r²SCAN predicts that the cubic perovskite KTaO₃ (100) surface has an IP of 4.65 eV.

r²SCAN predicts that the CaReO₄ (310) surface (space group I4₁/amd) has an IP of 4.60 eV.

r²SCAN gives the (001) surface of Mg2WMoN4 (space group Pmmn) an IP of 3.27 eV.

r2SCAN+rVV10 predicts that the PbLa₂Se₄ (100) surface (space group I4̄2d) has an IP of 5.08 eV.

r²SCAN predicts that the (01-12) surface of Cs4PbMg3I12 (space group R-3m) has an IP of 5.84 eV.

r²SCAN gives the Ba₂PdC₄ (110) surface (space group I4/mmm) an IP of 3.62 eV.

r²SCAN gives the MgZnO₂ (001) surface (space group I4₁/amd) an IP of 4.59 eV.

r2SCAN+rVV10 predicts that the Sr₃Lu₂Si₃O₁₂ (110) surface (space group Ia3̄d) has an IP of 4.09 eV.